Crystal; Symmetry; Case; Theory; Remark; Result
orthorhombic N₂OZr₆; Pnnm; (001) surface plane, d_slab = 14.6 Å; vdW-DF2; -; work function 3.50 eV
BaAg6P2; P4/mmm; neutral Ag vacancy (14-fold site), 36-atom cell; DFT (r2SCAN); doubtful; density of states within about 0.4 eV of the Fermi energy 0.254 states/eV per atom